Compound  Space group  Functional  Remark  ΔE_mix vs. Pnnm PbSe2 and Pnnm PbS2 [meV atom⁻¹]
ordered PbSe0.5S1.5  Pm, No. 6  SG4  doubtful: the cell and its end members may not have kept one structure  -5.538